At the PET-OMat-S (machine-learned potential) level, trigonal InAl3As3Sb [P3m1] shows a volume per atom of 26.6 Å³/atom.

At the MACE-MPA-0+D3(BJ) (machine-learned potential) level, orthorhombic InGaAl3P5 (indium gallium aluminum phosphide) [Imm2] shows a volume per atom of 21.3 Å³/atom.